Calculated properties

crystal & system & functional & remark & Ni-H bond distance [Å] & shortest Ni–Si bond [Å] & max. Ni-Si bond distance [Å] & Ni(surface)-Si(adsorbate) bond distance [Å] \\
\hline
pristine NiSi(010) in the Pnma setting with b as the smallest lattice parameter & surface Ni atom (bonded to H and 4 Si, and to Si of the adsorbate; 0.1 Å above the adsorbate-free surface's top heavy atom) beside intact adsorbed SiH2(NHtBu)2, coverage = 0.44/nm2 & r2SCAN+rVV10 & the thin slab distorts; the surface is metastable, as it has a lower form & 1.62 & 2.27 & 2.42 & 2.32 \\